Computed values

## S_Ni at the NiAl(110)//Ru(0001) CSL interface, one solute atom per 0.93 nm², matched at 8:15 surface cells, rotated by 30°, Ru strained by -0.2% and -2.2%
GGA-PBEsol results
remark: not checked against measurements; an idealized interface, with no sites tried inside the Ru; the solute relaxes over 1 Å off that site
solute segregation energy to the energetically preferred site from a substitutional site in bulk NiAl (negative if bound): -1.86 eV

## isolated Cr atom on substrate-free 1H-WS2 single layer with a same-side S vacancy pair on nearest-neighbour sites of the upper face
rev-vdW-DF2 on r2SCAN+rVV10 geometries results
remark: not checked against measurements; assumes that the spin changes freely
energy barrier for penetration through the sheet from above, measured from the landing site: 2.85 eV
Eb(bottom→top) through the sheet, referenced to the landing site: 1.57 eV

## orthorhombic Pca2_1 ZrO2 with Y and Ti on 12.5% and 6.25% of the cation sites and compensating V_O on 3.12% of the O sites, stress-free, one quasi-random Zr26Y4Ti2O62 cell
r²SCAN results
remark: the polar phase is strongly distorted
average clamped static dielectric constant: 27.8
ε11^S (static, a = long axis): 22.9
low-frequency dielectric constant along [010], clamped cell: 28.6
static relative permittivity εr along the polar c-axis at constant strain: 31.9

## the aqueous cleavage of the Si-O bond of SiF3-OSiH3 (a cluster model of SiO2) by HF with HCl, 3 further explicit waters, etchant at 1 mol/L, its parts already together, associative path
r2SCAN-D4/SMD//B3LYP-D4 results
remark: this method missed its lab check; in ωB97M-V/SMD it lies below a neighboring minimum, so is no barrier from that side
G(TS2) − G(separated reactants) for H transfer at 25 °C: 26.1 kJ/mol
Gibbs free energy of TS3 (Si-O bond formation) relative to the separated reactants at 25 °C: 34.5 kJ/mol